Simulation summary

ZrTiSi<sub>4</sub>(110) surface [F222], 6.4-Å-thick slab
functional: GGA-PBE
surface formation energy: 1.96 J/m2

wurtzite BP(10-10) surface, 11.0-Å-thick slab
functional: TPSS
remark: doubtful: it includes the strain energy of another functional's geometry
surface formation energy: 1.42 J/m2

InAlN2 [P3m1], (11-20) surface, 10.0 Å film
functional: PBEsol+D3
remark: doubtful: it includes the strain energy of another functional's geometry
surface formation energy: 1.74 J/m2

InAlS<sub>3</sub>(11-20) surface [R3c], 6.4-Å-thick slab
functional: GGA-PBEsol
remark: doubtful: it includes the strain energy of another functional's geometry
surface formation energy: 0.55 J/m2

LiBSe<sub>2</sub>(11-20) surface [P3m1], 8.8-Å-thick slab
functional: PET-MAD-S 1.6 (machine-learned potential)
surface formation energy: -0.36 J/m2

NbMo(100) surface [P2/m], 3.7-Å-thick slab
functional: r²SCAN
remark: doubtful: it includes the strain energy of another functional's geometry
surface formation energy: 2.88 J/m2

CoFe(110) surface [Pm-3m], 7.7-Å-thick slab
functional: GGA-PBEsol
remark: doubtful: the cells may differ in a second way, such as a distortion that only some of them made, so their differences needn't come from the stated change
surface formation energy: 2.16 J/m2

TiSe(100) surface [Pnma], 12.8-Å-thick slab
functional: LDA
remark: doubtful: it includes the strain energy of another functional's geometry
surface formation energy: 2.00 J/m2